First-principles data

With HSE, we obtain for the (11-20) surface plane of Ag<sub>4</sub>CuIn<sub>3</sub> (P3m1) (6.1 Å film) (remark: doubtful: it includes the strain energy of another functional's geometry) a specific surface energy of 0.59 J m⁻².
Calculations on a Ni atom occupying a Cr lattice site (Ni<sub>Cr</sub>) in CrGaSe<sub>3</sub> (Cc) (1 in 6) with rVV10 yield an energy of substitution of 1.17 eV.